DFT results

Crystal; Space group; System; Functional; Result; measured
Ti₃O₅; Cmc2₁; -; r2SCAN+U; "largest local moment 0.66 Bohr magnetons; volume magnetization μ0M 0.00 T; energy advantage of parallel spin alignment over the best alternative arrangement -6 meV per magnetic atom"; -
TmB₁₂C₂; Immm; (0 1 1) face; r2SCAN; WF 3.93 eV; -
NiMnRuO₄; Imma; -; r2SCAN+U; cell volume per atom 11.2 Å^3/atom; -
Co2GaTaS6; P-3m1; -; r2SCAN+rVV10; magnetic moment 0.00 μB/atom; -
Y2Be2ZrO7; C2/c; (110) surface; r2SCAN; γ_surf 0.86 J m⁻²; -
Cu₆ThO₈; Fm3̄m; -; r2SCAN+U; "E(trial's own order) − E(lowest order found, collinear or not) 1.3 meV per magnetic atom; energy gain of noncollinear order at fixed geometry 3.4 meV per magnetic atom; angle between the nearest non-collinear spins 120 °; noncollinear stabilization energy relative to the most stable collinear configuration 1.3 meV per magnetic atom; stabilisation energy of non-coplanar magnetic order with respect to the lowest-energy planar or collinear order 1.1 meV per magnetic atom; EFM − E_min (minimum over collinear and non-collinear orders) 55 meV per magnetic atom"; -
CuGa₃Rh₂S₈; C2/m; spin polarization neglected; r2SCAN+rVV10; "crystallographic density Dx 4.56 g/cm3; energy of cohesion 4.27 eV/atom"; -
AgGa₂ZrO₆; P2/c; -; r2SCAN; formation energy from the elements -2.13 eV/atom; -
LiCr2Re2F15; P6322; (0001) surface; r2SCAN+U; γ_surf 0.37 J m⁻²; -
Fe₃RhAl₄; I4/mmm; -; r2SCAN; "crystallographic density Dx 6.17 g/cm3; energy above the lowest-energy combination of other phases 61 meV/atom; energy of cohesion 4.64 eV/atom; DOS at EF 0.47 per eV per atom"; -
MgCdZn₂O₄; I4̄2m; -; HSE06; "theoretical direct band gap 2.48 eV; theoretical band-gap energy (incl. SOC) 2.48 eV"; -
ZrNb₃Fe₈; I4̄2d; -; r2SCAN; formation energy from the elements -0.05 eV/atom; -
Ge₃Se₇; C2; -; r2SCAN+rVV10; "crystallographic density Dx 4.59 g/cm3; energy above the lowest-energy combination of other phases 10 meV/atom; energy of cohesion 3.37 eV/atom"; Ge3Se7 (amorphous, glass): density = 4.277 g/cm³ (ultrasonic)
Ba₃WO₆; P2₁/c; -; HSE06; theoretical band gap Eg 4.27 eV; -
Nb₄Si; P4bm; spin polarization neglected; r2SCAN; theoretical band gap Eg 0.00 eV; -
SrCa₂LaMnFeNb₂O₁₂; Cc; -; r2SCANh; theoretical band gap Eg 1.55 eV; -